DFT results

Task: estimate the HSE06 result for ZrYN₂ in P4/mmm.
Answer: N(E) within ~0.4 eV of E_F 0.201 states/eV per atom

Task: estimate the HISS result for a neutral vacancy on the Mn sublattice in Rh₃MnCa₂ in R-3m (36-atom simulation cell).
Answer: N(E) within ~0.4 eV of E_F 0.295 states/eV per atom, near-E_F spin polarization 9.88 %, total spin moment m_s of the cell 3.474 μ_B and max. atomic spin moment m_s 4.205 μ_B

Q: What does SG4 give for Bi incorporated on the W sublattice in ReMoW₂S₈ in Imm2 (1-in-4 replacement)?
A: The N(E) within ~0.4 eV of E_F is 0.402 states/eV per atom.

Q: What does r²SCAN+SOC give for a neutral vacancy on the Nb sublattice (site 2 of 4) in Nb₇TaN₅ in Amm2 (26-atom simulation cell)?
A: The N(E) within ~0.4 eV of E_F is 0.456 states/eV per atom.

Q: What does HSE06 give for O substituting for C (site 4 of 5) in Ta5TiC5Si in Cm (10% O)?
A: The N(E) within ~0.4 eV of E_F is 0.270 states/eV per atom.

Task: estimate the PBEsol result for Sc₄SbS₂ in Cmcm.
Answer: N(E) within ~0.4 eV of E_F 0.587 states/eV per atom, Hill-averaged shear modulus G_H 45.68 GPa, Young's modulus (Voigt–Reuss–Hill average) 117.9 GPa, isotropic Poisson ratio (VRH) 0.290, longitudinal wave velocity of the polycrystalline aggregate 5.930 km/s and polycrystalline transverse sound velocity 3.223 km/s

Q: What does r2SCAN give for Au substituting for Ir in Mg2Ir2Si in C2/m (1 in 12)?
A: The N(E) within ~0.4 eV of E_F is 0.348 states/eV per atom.

Task: estimate the TASK result for SnGaTe in C2/m.
Answer: N(E) within ~0.4 eV of E_F 0.068 states/eV per atom

Q: What does MS-PBEl give for Cl substituting for N (next to 6 Hf) in Hf3ZrCN2 in R3m (1 in 8)?
A: The N(E) within ~0.4 eV of E_F is 0.410 states/eV per atom.

Q: What does PBEsol give for InZr₃N₂ in P6₃/mmc?
A: The N(E) within ~0.4 eV of E_F is 0.481 states/eV per atom.

Task: estimate the HSE06 result for A15 AuTi₃.
Answer: N(E) within ~0.4 eV of E_F 0.658 states/eV per atom

Task: estimate the PBEsol result for a neutral Pd-on-Sn antisite in Pd3AuSn2Sb6 in R-3 (24-atom cell).
Answer: N(E) within ~0.4 eV of E_F 0.395 states/eV per atom

Task: estimate the HSE06 result for Ge incorporated on the Sb sublattice (4-fold site) in InIr₄Sr₂Sb₃ in C222 (1-in-9 replacement).
Answer: N(E) within ~0.4 eV of E_F 0.415 states/eV per atom

Q: What does PBEsol give for a neutral vacancy on the Se sublattice in Pb₃Zr₅Se in P6₃/mcm (36-atom simulation cell)?
A: The N(E) within ~0.4 eV of E_F is 0.534 states/eV per atom.

Q: What does HISS give for Zn incorporated on the Mn sublattice in MnZrGe₂ in P4/nmm (1-in-8 replacement)?
A: The N(E) within ~0.4 eV of E_F is 0.262 states/eV per atom, the near-E_F spin polarization is -10.46 %, the total spin moment m_s of the cell is 28.69 μ_B and the max. atomic spin moment m_s is 4.280 μ_B.

Task: estimate the r²SCAN+SOC result for Ga substituting for Sn (site 4 of 4) in Pd3Au4AgSn8 in P-3m1 (1 in 24).
Answer: N(E) within ~0.4 eV of E_F 0.360 states/eV per atom

Task: estimate the r2SCAN result for In incorporated on the Mo sublattice in MoNbSi₂C₄ in P3m1 (1-in-4 replacement) (remark: doubtful: the average over energy may be far from the value at the Fermi level itself, and can even change the other way).
Answer: N(E) within ~0.4 eV of E_F 0.403 states/eV per atom

Task: estimate the r2SCAN result for Au incorporated on the Rh sublattice (site 1 of 2) in NiRh₄Ca₂B₄ in Fmmm (1-in-12 replacement).
Answer: N(E) within ~0.4 eV of E_F 0.204 states/eV per atom

Q: What does AM05 give for Hf₄MgN₅ in I4/m?
A: The N(E) within ~0.4 eV of E_F is 0.200 states/eV per atom.

Task: estimate the HSE06 result for a neutral N interstitial in Al₃NiCo₂ in P4/mmm (24-atom simulation cell).
Answer: N(E) within ~0.4 eV of E_F 0.305 states/eV per atom

Q: What does HSE06 give for NiY₆Sb₂ in P-62m?
A: The N(E) within ~0.4 eV of E_F is 0.577 states/eV per atom, the near-E_F spin polarization is 5.64 % and the max. atomic spin moment m_s is 0.450 μ_B.

Q: What does rev-vdW-DF2 give for a neutral vacancy on the W sublattice (next to 4 Mo, 2 Ta and 2 W) in Mo₄W₃Ta₄ in C2/m (44-atom simulation cell)?
A: The N(E) within ~0.4 eV of E_F is 0.644 states/eV per atom.

Task: estimate the HSE12s result for Ta incorporated on the Nb sublattice (site 1 of 5) in SnZnNb₁₄ in P4/mmm (1-in-28 replacement).
Answer: N(E) within ~0.4 eV of E_F 0.892 states/eV per atom

Q: What does PBEsol give for ordered Hf₃.₅Zr₀.₅C₂SO in Pm?
A: The N(E) within ~0.4 eV of E_F is 0.269 states/eV per atom and the alloy formation enthalpy from the R-3m parent compounds Zr₄C₂SO and Hf₄C₂SO is -2.866 meV atom⁻¹.

Q: What does r2SCAN give for Zr incorporated on the Sr sublattice (13-fold site) in ordered Ba₀.₅Sr₁.₅Zn in P4mm (1-in-12 replacement)?
A: The N(E) within ~0.4 eV of E_F is 0.816 states/eV per atom.

Q: What does optB88-vdW give for Ta3Sn in Pm-3n?
A: The N(E) within ~0.4 eV of E_F is 1.043 states/eV per atom.

Task: estimate the LDA result for La incorporated on the Sc sublattice (site 1 of 2) in SnInSc₄C₂ in P-6m2 (1-in-16 replacement).
Answer: N(E) within ~0.4 eV of E_F 0.540 states/eV per atom

Q: What does r²SCAN+SOC give for a neutral Ca-on-Ba antisite (site 1 of 5) in CaBa₅ in Amm2 (36-atom simulation cell)?
A: The N(E) within ~0.4 eV of E_F is 1.624 states/eV per atom.

Task: estimate the HSE06 result for Mo substituting for Nb in Nb2C in Pbcn (1 in 16).
Answer: N(E) within ~0.4 eV of E_F 0.299 states/eV per atom

Task: estimate the PBEsol result for AuPdSrSi₂ in I-4m2.
Answer: N(E) within ~0.4 eV of E_F 0.437 states/eV per atom

Task: estimate the SOGGA result for In₂Ti₆N in P-3m1.
Answer: N(E) within ~0.4 eV of E_F 1.151 states/eV per atom

Task: estimate the r²SCAN+rVV10 result for V6Cr5In in Immm.
Answer: N(E) within ~0.4 eV of E_F 0.853 states/eV per atom